crystal; symmetry; functional; volume [Å³/atom]
Ti3V2MoB12; P6/mmm; DFT-r2SCAN; 8
Zr5Sb4; P6_3/mcm; DFT-PBEsol; 22